[r2SCAN] Y9AlGe3S21 (R3, #146): shortest Ge–S bond length = 2.20 angstrom, shortest Al–S bond length = 2.39 angstrom, shortest Y–S bond length = 2.64 angstrom
[r2SCAN] Mg2InGa6 (Immm, #71): smallest gallium–gallium separation d_min = 2.52 angstrom, shortest Mg–Ga bond length = 2.70 angstrom, shortest In–Ga bond length = 3.01 angstrom
[r2SCAN] LaGdV2O8 (I-4m2, #119): shortest V–O bond length = 1.71 angstrom, shortest Gd–O bond length = 2.39 angstrom, shortest La–O bond length = 2.43 angstrom
[r2SCAN] Pt5Cu3 (P1, #1): shortest Pt–Cu bond length = 2.63 angstrom, smallest platinum–platinum separation d_min = 2.67 angstrom
[r2SCAN] Sr6N3ClF2 (P-3m1, #164): shortest Sr–N bond length = 2.58 angstrom, shortest Sr–F bond length = 2.76 angstrom, shortest Sr–Cl bond length = 3.11 angstrom
[r²SCAN+rVV10] Ta4VTe4 (Pbam, #55): smallest vanadium–vanadium separation d_min = 2.40 angstrom, shortest Ta–V bond length = 2.65 angstrom, shortest Ta–Te bond length = 2.84 angstrom
[r2SCAN] CoPt (I41/amd): smallest cobalt–cobalt separation d_min = 2.66 angstrom, shortest Co–Pt bond length = 2.66 angstrom
[r2SCAN] Y3GeC (Cmcm): shortest Y–C bond length = 2.50 angstrom, shortest Y–Ge bond length = 2.99 angstrom
[r2SCAN] Ir2HfIn (I4/mmm): shortest Ir–Hf bond length = 2.82 angstrom, shortest Ir–In bond length = 2.82 angstrom
[r²SCAN+rVV10] K2PuSbS4 (P2/m, #10): shortest Sb–S bond length = 2.78 angstrom, shortest Pu–S bond length = 2.80 angstrom, shortest K–S bond length = 3.17 angstrom
[r2SCAN] BaCuHgF6 (C2, #5): shortest Cu–F bond length = 1.87 angstrom, shortest Hg–F bond length = 2.17 angstrom, shortest Ba–F bond length = 2.59 angstrom
[r2SCAN] CrFe3Pd12 (P4/mmm, #123): shortest Fe–Pd bond length = 2.69 angstrom, smallest palladium–palladium separation d_min = 2.71 angstrom, shortest Cr–Pd bond length = 2.74 angstrom
[r²SCAN+U] Li4CuV5O15Cl (P4, #75): shortest V–O bond length = 1.56 angstrom, shortest Li–O bond length = 1.91 angstrom, shortest Cu–O bond length = 2.00 angstrom, shortest Cu–Cl bond length = 2.40 angstrom
[r2SCAN] ScMn6AlGe5 (P-6m2): shortest Mn–Ge bond length = 2.52 angstrom, shortest Mn–Al bond length = 2.57 angstrom, smallest germanium–germanium separation d_min = 2.62 angstrom, shortest Sc–Ge bond length = 2.81 angstrom
[r2SCAN] Tl2Cr2VSe6 (C2/m, #12): shortest Cr–Se bond length = 2.54 angstrom, shortest V–Se bond length = 2.54 angstrom, shortest Tl–Se bond length = 3.21 angstrom
[r²SCAN+U] GdV(PO4)2 (C2): shortest P–O bond length = 1.51 angstrom, shortest V–O bond length = 1.91 angstrom, shortest Gd–O bond length = 2.35 angstrom
[r²SCAN+rVV10] Rb2TeBr4F2 (C2/m, #12): shortest Te–F bond length = 2.05 angstrom, shortest Te–Br bond length = 2.73 angstrom, shortest Rb–F bond length = 2.82 angstrom
[r2SCAN] Rb3K4O4 (Amm2, #38): shortest K–O bond length = 2.61 angstrom, shortest Rb–O bond length = 2.71 angstrom
[r2SCAN] Ba12Ga7O (R-3): smallest gallium–gallium separation d_min = 2.45 angstrom, shortest Ba–O bond length = 2.79 angstrom, shortest Ba–Ga bond length = 3.37 angstrom
[r²SCAN+U] Li5Fe5Si7O24 (P1): shortest Si–O bond length = 1.59 angstrom, shortest Fe–O bond length = 1.79 angstrom, shortest Li–O bond length = 1.86 angstrom
[r2SCAN] Li6Br5Cl (C2/m, #12): shortest Li–Cl bond length = 2.63 angstrom, shortest Li–Br bond length = 2.69 angstrom
[r2SCAN] Y2NiPt (Pmn21, #31): shortest Ni–Pt bond length = 2.67 angstrom, shortest Y–Ni bond length = 2.92 angstrom, shortest Y–Pt bond length = 2.93 angstrom
[r²SCAN+rVV10] CuTcI6 (C2/m): shortest Cu–I bond length = 2.65 angstrom, shortest Tc–I bond length = 2.70 angstrom
[r²SCAN+rVV10] PbInPuBr6 (P-31c, #163): shortest Pu–Br bond length = 2.88 angstrom, shortest Pb–Br bond length = 3.02 angstrom, shortest In–Br bond length = 3.24 angstrom
[r²SCAN+rVV10] BaAgAs (P-6m2, #187): shortest Ag–As bond length = 2.65 angstrom, shortest Ba–As bond length = 3.46 angstrom, shortest Ba–Ag bond length = 3.47 angstrom
[r2SCAN] Fr2AgCuF6 (I4/mmm, #139): shortest Cu–F bond length = 1.93 angstrom, shortest Ag–F bond length = 2.33 angstrom, shortest Fr–F bond length = 3.11 angstrom
[r2SCAN] CaAgGa3 (Cmcm, #63): shortest Ag–Ga bond length = 2.53 angstrom, smallest gallium–gallium separation d_min = 2.60 angstrom, shortest Ca–Ga bond length = 3.20 angstrom
[r2SCAN] TaGaAs (P4/nmm, #129): smallest gallium–gallium separation d_min = 2.51 angstrom, shortest Ta–As bond length = 2.68 angstrom
[r2SCAN] Ti4InSbN2 (P-6m2, #187): shortest Ti–N bond length = 2.10 angstrom, shortest Ti–Sb bond length = 2.84 angstrom, shortest Ti–In bond length = 3.00 angstrom
[r2SCAN] Cs3SrPb2F9 (P-3m1, #164): shortest Sr–F bond length = 2.38 angstrom, shortest Pb–F bond length = 2.42 angstrom, shortest Cs–F bond length = 3.37 angstrom
[r²SCAN+rVV10] K2DySbTe4 (P2/m, #10): shortest Dy–Te bond length = 3.09 angstrom, shortest Sb–Te bond length = 3.09 angstrom, shortest K–Te bond length = 3.49 angstrom
[r2SCAN] Bi2InS4F (C2/m, #12): shortest In–S bond length = 2.54 angstrom, shortest Bi–S bond length = 2.67 angstrom, shortest Bi–F bond length = 2.76 angstrom